Relaxed structures from a DFT study of N on C's site next to N on C's site in SiC (P63mc); 4H polytype, on the C site with 4 Si at 1.89 Å and the C site with 4 Si at 1.88 to 1.90 Å

They can include metastable forms, forms that only their symmetry keeps from distorting, and reference structures, such as a clean host or a free molecule. Many lattices were held, and may come from another functional. Learned potentials proposed many of the starting structures, and made any amorphous part.

A supercell with the defect (78 C, 2 N and 80 Si atoms), relaxed in r2SCAN:
160
Lattice="-6.1558 10.6622 0 7.6948 -2.6655 -10.0772 -12.3116 -5.3311 0" pbc="T T T"
Si -6.141 -5.318 -10.043
Si -3.087 -5.314 -10.043
Si -4.616 -7.382 -9.802
C -6.216 -5.272 -8.163
C -3.015 -5.272 -8.162
C -4.617 -2.654 -8.184
C 1.551 -2.664 -8.187
C 4.655 -2.661 -8.187
C -7.704 -2.646 -8.189
C -1.529 -2.643 -8.187
C -9.256 0.005 -8.218
C -6.164 0.012 -8.193
C -3.081 0.008 -8.189
C 0 0.005 -8.188
C 3.07 -0.001 -8.188
C -7.73 2.673 -8.188
C -4.625 2.671 -8.191
C -1.539 2.663 -8.189
C 1.537 2.66 -8.189
C -6.144 5.334 -8.19
C -3.066 5.334 -8.193
C 0.02 5.328 -8.219
N -10.771 2.524 -8.102
Si -4.618 -6.149 -7.737
Si 0.003 -3.549 -7.557
Si -7.703 -0.88 -7.571
Si -4.622 -0.879 -7.558
Si -1.538 -0.877 -7.555
Si 1.535 -0.886 -7.555
Si -6.168 1.783 -7.557
Si -3.084 1.781 -7.557
Si -0.001 1.773 -7.551
Si 3.079 1.777 -7.557
Si -4.612 4.448 -7.561
Si -1.535 4.438 -7.57
Si 1.54 4.43 -7.56
Si -3.066 7.11 -7.556
Si -6.17 -3.523 -7.541
Si -3.063 -3.524 -7.541
Si 4.61 -0.871 -7.548
Si -9.229 1.74 -7.543
Si -7.686 4.462 -7.548
Si -0.004 7.067 -7.544
C -7.7 -6.221 -5.66
C -9.234 -3.554 -5.662
C -6.155 -3.542 -5.654
C -3.079 -3.541 -5.651
C -10.774 -0.893 -5.666
C -7.703 -0.882 -5.672
C -4.622 -0.881 -5.664
C -1.54 -0.886 -5.656
C 1.536 -0.889 -5.657
C -12.31 1.773 -5.672
C -9.239 1.775 -5.67
C -6.159 1.781 -5.664
C -3.079 1.78 -5.663
C 0 1.769 -5.65
C -10.775 4.436 -5.745
C -7.691 4.442 -5.661
C -4.614 4.444 -5.665
C -1.532 4.442 -5.672
C -6.157 7.109 -5.661
C -3.078 7.108 -5.661
Si -6.144 -5.335 -5.068
Si -10.774 2.684 -5.061
Si -9.248 5.326 -5.069
Si -10.772 -2.671 -5.031
Si -7.696 -2.661 -5.037
Si -4.618 -2.657 -5.033
Si -1.537 -2.663 -5.031
Si -9.237 -0.002 -5.036
Si -6.16 0.004 -5.041
Si -3.081 0.003 -5.039
Si -0.001 -0.01 -5.018
Si 3.078 0 -5.037
Si -7.695 2.669 -5.039
Si -4.616 2.667 -5.039
Si -1.538 2.663 -5.034
Si -6.154 5.33 -5.039
Si -3.074 5.329 -5.041
Si 0.003 5.327 -5.038
Si -4.619 7.997 -5.035
Si -1.54 7.999 -5.04
C -9.234 -5.333 -3.153
C -12.312 0 -3.155
C -9.236 0 -3.152
C -6.158 0 -3.152
C -3.078 -0.002 -3.153
C -13.85 2.663 -3.153
C -10.775 2.668 -3.166
C -7.698 2.663 -3.152
C -12.308 5.33 -3.166
C -9.24 5.326 -3.168
C -6.155 5.325 -3.152
C -3.074 5.326 -3.154
C -10.774 -2.672 -3.142
C -7.696 -2.663 -3.148
C -4.615 -2.663 -3.145
C 0.001 -0.026 -3.108
C -4.616 2.663 -3.15
C -1.536 2.658 -3.144
C -7.691 7.993 -3.137
C -4.619 7.991 -3.14
Si -10.772 -4.453 -2.506
Si -7.692 -4.444 -2.526
Si -12.311 -1.775 -2.511
Si -9.234 -1.777 -2.51
Si -6.154 -1.776 -2.518
Si -3.075 -1.776 -2.522
Si -13.85 0.886 -2.519
Si -10.774 0.892 -2.524
Si -7.695 0.887 -2.519
Si -4.615 0.886 -2.519
Si -1.539 0.877 -2.508
Si -6.155 3.548 -2.52
Si -15.39 3.554 -2.525
Si -12.311 3.557 -2.527
Si -9.237 3.553 -2.527
Si -3.075 3.55 -2.511
Si -10.772 6.217 -2.527
Si -7.7 6.206 -2.527
Si -4.614 6.208 -2.52
Si -6.155 8.856 -2.485
N -6.156 8.689 -0.688
C -10.728 -4.431 -0.626
C -12.31 -1.753 -0.626
C -9.227 -1.762 -0.622
C -6.143 -1.777 -0.623
C -13.854 0.894 -0.624
C -10.772 0.896 -0.627
C -7.69 0.891 -0.624
C -4.612 0.883 -0.622
C -1.581 0.896 -0.628
C -6.155 3.546 -0.626
C -15.421 3.555 -0.63
C -12.322 3.557 -0.629
C -9.238 3.55 -0.629
C -3.077 3.562 -0.622
C -13.85 6.219 -0.626
C -10.769 6.217 -0.628
C -7.7 6.201 -0.629
C -4.617 6.208 -0.625
C -9.199 8.883 -0.628
Si -7.694 -2.661 -0.002
Si -12.312 0.01 0
Si -9.231 0.008 0
Si -6.152 0.001 0
Si -3.074 -0.004 0
Si -13.866 2.668 -0.005
Si -10.779 2.668 -0.002
Si -7.696 2.664 -0.002
Si -4.61 2.665 0
Si -15.39 5.331 -0.002
Si -12.313 5.334 -0.004
Si -9.236 5.322 -0.003
Si -6.156 5.317 -0.003
Si -3.079 5.329 0
Si -10.758 7.994 -0.005
Si -7.668 7.977 -0.032
Si -4.645 7.981 -0.031
